RhLi in P-6m2 by PBEsol+DMFT => largest lasting moment of a d shell in the paramagnet 0.180 μB, largest instantaneous moment of a d shell 1.210 μB, mass enhancement of the quasiparticles 1.319
Sn2Co in I4/mcm by PBEsol+DMFT => largest lasting moment of a d shell in the paramagnet 0.156 μB, largest instantaneous moment of a d shell 1.386 μB, mass enhancement of the quasiparticles 1.344
MoMg3P4 in Pmn21, +0.5% uniaxial deformation along [100] by PBEsol+DMFT => largest lasting moment of a d shell in the paramagnet 0.056 μB, largest instantaneous moment of a d shell 1.746 μB
Ag3Ti in P63/mmc, under biaxial strain of +2% in the (0001) plane by PBEsol+DMFT => largest lasting moment of a d shell in the paramagnet 0.887 μB, largest instantaneous moment of a d shell 1.866 μB, mass enhancement of the quasiparticles 1.683